An O atom (bonded to 2 Ga and 1 Zn at 1.84 to 1.99 Å) in a-InGaZnO4 (cooling rate 270 K/ps) (quenched structure 2, no defects) was studied in HSE06 on r2SCAN geometries (remark: such values missed their lab check; a learned potential made the glass), where its nuclear quadrupole coupling constant C_Q of ¹⁷O equals 5.69 MHz.